First-principles data

Compound & Functional & Remark & Result \\
\hline
amorphous Bi61Ta39 oxide & r2SCAN+rVV10 & a learned potential made the glass & cv (harmonic, 500 K) 0.287 kJ/(kg K); cv (harmonic, 600 K) 0.295 kJ/(kg K) \\
amorphous silicon-carbon (19 at.% Si and 81 at.% C, 2.140 g/cc) & r2SCAN+rVV10 & a learned potential made the glass & cv (harmonic, 100 K) 0.176 kJ/(kg K); cv (harmonic, 150 K) 0.339 kJ/(kg K); cv (harmonic, 200 K) 0.498 kJ/(kg K); cv (harmonic, 250 K) 0.644 kJ/(kg K); cv (harmonic, 300 K) 0.774 kJ/(kg K); cv (harmonic, 400 K) 0.985 kJ/(kg K) \\